Simulation summary

compound  system  functional  remark  result
α-cristobalite SiO2(101) with 4.9 single silanols per nm²  N atom (in C10H29N4Ta; bonded to H, 2 C and Ta; donating an H bond to O; one of 2 alike) of reacted Ta(NtBu)(NMe2)3 (turned into C10H29N4Ta (with H2 from the slab, on O)), coverage 0.61 per nm²  HSE06 ΔSCF on r2SCAN+rVV10 geometries  its lab check passed, but had no case like this; other products may be lower  N 1s binding energy (referenced to the vacuum level of the adsorbate-free surface, calibrated to one measured line) 405.59 eV
Si3N4(0001) (β phase, NH2: 6.0 nm⁻², NH: 6.0 nm⁻²)  surface N atom (bonded to 2 H and Si, and to W of the adsorbate; donating 2 H bonds to N; 0.1 Å below the adsorbate-free surface's top heavy atom) beside intact adsorbed WF6, adsorption density 0.67 nm⁻²  HSE06 ΔSCF on r2SCAN+rVV10 geometries  its lab check passed, but had no case like this  N 1s binding energy (referenced to the vacuum level of the adsorbate-free surface, calibrated to one measured line) 402.96 eV; N 1s binding energy shift relative to the substrate peak 2.52 eV
hydroxylated (-111) surface of monoclinic HfO2 with 2.3 terminal and 2.3 bridging OH groups per nm²  N atom (bonded to 2 C and Hf; accepting an H bond from O; one of 2 alike) of intact adsorbed HfCp(NMe2)3, adsorption density 0.76 nm⁻²  HSE06 ΔSCF on r2SCAN+rVV10 geometries  its lab check passed, but had no case like this  N 1s binding energy (referenced to the vacuum level of the adsorbate-free surface, calibrated to one measured line) 403.17 eV
Ru(0001) with a quarter monolayer of atomic oxygen adsorbed at hcp hollows in a (2×2) arrangement  N atom (in C6H18N3Ti; bonded to 2 C and Ti, and to Ru of the surface) of the adsorbed product of the step Ti(NMe2)4 → Ti(NMe2)3* + NMe2*, adsorption density 0.99 nm⁻²  RPBE ΔSCF on r2SCAN+rVV10 geometries  its lab check passed, but had no case like this; the product may have lower forms  E_B(N 1s) (E_F = 0, calibrated to one experimental line) 398.18 eV